SiO2 on Si0.75Ge0.25(001) coherently strained to Si, Si dangling bond (backed by two Si and one Ge, a centre of the Pb family) with added F near the interface, z = 0.9 Å into Si0.75Ge0.25, with z = 0 at interface 1 by r2SCAN (remark: one site in one model; the site was built around H, so may be tight; a lower structure may be missing; not checked against measurements) → energy required to remove the F atom to a free neutral atom at fixed defect charge 0 5.76 eV, fluorine binding energy referenced to the free atom (Fermi energy at the Si0.75Ge0.25 valence-band maximum, positive if favourable) 5.76 eV, Eb vs. free F atom (EF = Ev + Eg/2 in Si0.75Ge0.25, > 0 if bound) 5.76 eV, F removal energy referenced to the free atom at EF = Ev + Eg of Si0.75Ge0.25 (positive if bound) 5.53 eV
ZnO with dual cation substitution by Li (16.7%) and Al (16.7%) in the layered-hexagonal (h-BN-type) phase, layers held planar, fully relaxed, single Zn32Li8Al8O48 SQS by r2SCAN (remark: not checked against measurements) → energy relative to the wurtzite phase 76.7 meV per formula unit
Ta (Im-3m, cubic), diffusion of interstitial Br, at the highest-energy saddle point for 3D diffusion, Br coordinated by 8 Ta by r2SCAN (remark: rough, from a coarse k-mesh) → Ω_rel 27.0 Å^3
the reaction Ni(acac)2(g) + 1/2 Si2H6(g) → NiSi(s) + 2 Hacac(g) + 1/2 H2(g), Hacac: acetylacetone (enol), acac: acetylacetonate by rev-vdW-DF2 (remark: this method missed its lab check, putting depositions too far uphill) → reaction energy (electronic) -1.82 eV, reaction free energy at 200 °C with each gas at 1 bar -2.47 eV, reaction free energy at 300 °C with each gas at 1 bar -2.62 eV, reaction free energy at 400 °C with each gas at 1 bar -2.76 eV
polar Pca2₁ Hf0.5Zr0.5O2 with cation-site fractions of 6.25% La and 6.25% Ta, -2% biaxially strained (001) film, disorder represented by a single Hf14Zr14La2Ta2O64 SQS, concerted polarization flip along the tetragonal pathway by r2SCAN+rVV10 (remark: this method missed its lab check; real films switch at far lower fields) → forward intrinsic coercive field (maximum-slope estimate from the switching path) 10.3 MV/cm, backward intrinsic coercive field (maximum-slope estimate from the switching path) 11.6 MV/cm
amorphous In-Zn mixed oxide with a molar In-to-Zn ratio of 1:3, O atom (bonded to 2 In and 2 Zn; 3.18 Å from the defect) at interstitial H (charge +1; as a hydroxyl; nearest metals Zn at 2.4 Å, Zn at 2.4 Å, Zn at 2.6 Å, In at 2.6 Å and In at 2.9 Å) by r2SCAN (remark: such values missed their lab check; a learned potential made the glass) → C_Q(¹⁷O) 2.33 MHz, quadrupolar asymmetry 0.82
2H-AlN, defect pair of a Ga atom occupying an Al lattice site and a Si atom occupying an Al lattice site, charge -1, atom: N with 1 Si at 1.68 Å, 2 Al at 1.88 Å and 1 Ga at 2.18 Å, 1.7 Å from the defect by HSE06 ΔSCF on r2SCAN geometries (remark: such values missed their lab check) → N 1s core-level shift (CLS) referenced to the ideal bulk crystal -1.00 eV
interstitial-type In defect near the boundary of non-crystalline Al2O3 on non-crystalline InGaZn4O7, 1.6 Å into the amorphous InGaZn4O7 from interface 2, bonded to 5 O at charge +3, bonded to 4 O + 1 Zn at charge +1, Fermi level at the VBM of amorphous InGaZn4O7, against tetragonal In by HSE06 (remark: one site in one model; includes a wider rearrangement of the stack; the defect moves or rebonds away from this site; not converged with the cell's size; a hybrid's energy for a metal is a doubtful reference; not checked against measurements) → formation energy of the +2 charge state -3.48 eV, formation energy of the +1 charge state -1.26 eV
wurtzite GaN, defect pair of a Cd atom occupying a Ga lattice site and a Cd atom occupying a Ga lattice site, total magnetic moment 1 μB for q = -1 and 0 μB for q = -2 by HISS (remark: the pair isn't bound at some charges; such values missed their lab check) → vertical PL energy, conduction band electron captured by the defect at q = -1 1.86 eV, vertical photoionisation energy for electron release from charge state -2 2.91 eV, Eem^vert (h⁺ capture, initial q = -2) 1.15 eV, vertical valence-band-to-defect transition energy, initial charge -1 2.20 eV
MgO (Fm-3m, cubic), S atom occupying an O lattice site, charge +3, spin 1/2, about C1 symmetry, nucleus: Mg with 5 O at 1.91 to 2.17 Å and 1 S at 2.35 Å, 2.35 Å from the atom with the most spin by HSE06 (remark: this charge is never the stable one; the isotropic part lacks core polarization) → ²⁵Mg isotropic hyperfine coupling constant 2.92 MHz, ²⁵Mg axial hyperfine parameter b (A∥ = a + 2b) -0.49 MHz
decomposition of surface-bound Rh(cyclo-CH2CHCHCHCHCH) to adsorbed Rh and adsorbed cyclo-CH2CHCHCHCHCH on rhodium (100) by rev-vdW-DF2 (remark: this method puts whole depositions too far uphill; a bond is so stretched that an adsorbate may be little more than its pieces) → energy change of the surface reaction, each species adsorbed on its own -0.18 eV
luzonite-type AlGa3As4, B interstitial defect, chemically ordered alloy by r2SCAN → distance between B and its nearest neighbor Ga in the +1 charge state 1.97 angstrom, distance between B and its nearest neighbor As in the 0 charge state 1.92 angstrom, distance between B and its nearest neighbor As in the -1 charge state 1.94 angstrom